{"compound": "NbS2", "space_group": "P6_3/mmc, No. 194", "method": "optB86b-vdW", "remark": "doubtful: it includes the strain energy of another functional's geometry", "formation enthalpy [eV/atom]": -1.19, "experiment": "NbS2 (phase not stated): formation enthalpy = -356 kJ/mol (298.15 K)"}
{"compound": "CeGdNiZn3", "space_group": "Pmm2, No. 25", "system": "1:1 superlattice", "method": "PBEsol", "volume per atom [Å^3/atom]": 18.8}